We ran r²SCAN on an O atom (bonded to 1 In, 1 Ga and 2 Zn at 1.86 to 2.24 Å) in InGaZnO<sub>4</sub> in the amorphous phase (undefected host, quenched structure no. 7) (remark: such values missed their lab check; a learned potential made the glass; the sign means little, as η is near 1) and found that its ¹⁷O quadrupole coupling constant (C_Q) is -1.14 MHz and its asymmetry η<sub>Q</sub> of the quadrupole coupling tensor is 0.95.